Calculated properties

Calculations on Ca2AsI [R-3m] with r2SCAN+rVV10 yield an As 4s orbital occupancy per atom of 1.8, a DOS-weighted average of E − E_VBM over occupied As 4s states of -9.00 eV, an As 4p orbital occupancy per atom of 5.0, a DOS-weighted average of E − E_VBM over occupied As 4p states of -0.82 eV, an I 5p orbital occupancy per atom of 5.7 and a DOS-weighted average of E − E_VBM over occupied I 5p states of -3.75 eV.

With r²SCAN, we obtain for Ga₄ZnTi₃ [Pmna, No. 53] a Ga 4p orbital occupancy per atom of 2.5 and a centroid of the occupied Ga 4p PDOS (EF = 0) of -3.57 eV.

With r²SCAN, we obtain for Ir₃Sr₃Si₂ [Pnma, No. 62] an Ir 5d orbital occupancy per atom of 8.5, a centroid of the occupied Ir 5d PDOS (EF = 0) of -2.30 eV, a Si 3p orbital occupancy per atom of 3.0 and a centroid of the occupied Si 3p PDOS (EF = 0) of -3.53 eV.

Calculations on IrTeSe [P3m1] with r2SCAN+rVV10 yield an Ir 5d orbital occupancy per atom of 7.9, a centroid of the occupied Ir 5d PDOS (EF = 0) of -2.65 eV, a Te 5s orbital occupancy per atom of 1.8, a centroid of the occupied Te 5s PDOS (EF = 0) of -11.50 eV, a Te 5p orbital occupancy per atom of 3.9 and a centroid of the occupied Te 5p PDOS (EF = 0) of -3.42 eV.

Calculations on V₂LiB₆ [P6/mmm, No. 191] with r²SCAN yield a V 3d orbital occupancy per atom of 3.8, a centroid of the occupied V 3d PDOS (EF = 0) of -2.98 eV, a B 2p orbital occupancy per atom of 2.6 and a centroid of the occupied B 2p PDOS (EF = 0) of -4.98 eV.

Calculations on InPd₆Sr₂Si [C2/m, No. 12] with r²SCAN yield a Si 3p orbital occupancy per atom of 2.8 and a centroid of the occupied Si 3p PDOS (EF = 0) of -3.63 eV.

Calculations on Mn₂Li₂OF₆ [P1̄, No. 2] with r2SCAN+U yield a Mn 3d orbital occupancy per atom of 4.8, a DOS-weighted average of E − E_VBM over occupied Mn 3d states of -3.43 eV, an O 2p orbital occupancy per atom of 5.0, a DOS-weighted average of E − E_VBM over occupied O 2p states of -3.18 eV, a F 2p orbital occupancy per atom of 5.7 and a DOS-weighted average of E − E_VBM over occupied F 2p states of -3.70 eV.

With r2SCAN+rVV10, we obtain for C₁₈H₃₈N₄O₇ [C2, No. 5] a N 2p orbital occupancy per atom of 3.9 and a DOS-weighted average of E − E_VBM over occupied N 2p states of -6.07 eV.

With r²SCAN, we obtain for AlCu₂Ba₆ [Immm, No. 71] a Ba 5p orbital occupancy per atom of 6.0, a centroid of the occupied Ba 5p PDOS (EF = 0) of -14.41 eV, a Cu 3d orbital occupancy per atom of 9.9, a centroid of the occupied Cu 3d PDOS (EF = 0) of -2.78 eV, an Al 3p orbital occupancy per atom of 3.3 and a centroid of the occupied Al 3p PDOS (EF = 0) of -0.77 eV.

With r²SCAN, we obtain for CaNaPS₄ [P2₁/m, No. 11] a P 3p orbital occupancy per atom of 2.8, a S 3p orbital occupancy per atom of 4.8 and a DOS-weighted average of E − E_VBM over occupied S 3p states of -2.01 eV.

With r²SCAN, we obtain for KAl2O2(PO4) [C2/c] a K 3p orbital occupancy per atom of 6.0, a DOS-weighted average of E − E_VBM over occupied K 3p states of -11.41 eV, an Al 3p orbital occupancy per atom of 0.7, a DOS-weighted average of E − E_VBM over occupied Al 3p states of -4.25 eV, a P 3p orbital occupancy per atom of 1.1 and a DOS-weighted average of E − E_VBM over occupied P 3p states of -5.85 eV.

With r2SCAN+U, we obtain for Mo₂InScO₈ [P3̄m1, No. 164] a Mo 4d orbital occupancy per atom of 3.4, a DOS-weighted average of E − E_VBM over occupied Mo 4d states of -4.51 eV, an O 2p orbital occupancy per atom of 4.8 and a DOS-weighted average of E − E_VBM over occupied O 2p states of -2.86 eV.